First-principles data

* amorphous In-Ga-Zn oxide (In:Ga:Zn = 2:3:1), Ga atom (bonded to 4 O; 3.40 Å from the defect) (the higher in coupling of 2 such) at an O vacancy holding one H (charge -1; as H on metal; the missing O was bonded to 2 In, 1 Ga and 1 Zn; nearest metals In at 2.1 Å, Zn at 2.1 Å, Ga at 2.3 Å, In at 2.9 Å and Ga at 3.4 Å): HSE06 on r2SCAN geometries (remark: such values missed their lab check; a learned potential made the glass; it may ionize in a larger cell; metals trap two of the electrons, and in HSE06 such forms are almost never as stable as charge +1) C_Q(⁷¹Ga) 11.7 MHz
* non-crystalline In-Ga oxide of metal composition In:Ga = 1:2, Ga atom (bonded to 4 O; 2.76 Å from the defect) at an O vacancy (charge +2; the missing O was bonded to 2 Ga; nearest metals Ga at 1.9 Å, Ga at 2.7 Å, Ga at 2.8 Å, In at 2.8 Å and Ga at 3.1 Å): HSE06 on r2SCAN geometries (remark: such values missed their lab check; a learned potential made the glass) C_Q(⁷¹Ga) 26.6 MHz